First-principles data

* zinc-blende GaAs [F-43m], interstitial H: DFT-HSE06 shortest H–As bond length, q = +1 1.51 Å
* AlAs₄In₃ [P4̄3m], H at an interstitial site, ordered phase of the alloy: DFT-HSE06 shortest H–As bond length, q = +1 1.55 Å, shortest H–Al bond length, q = -1 1.69 Å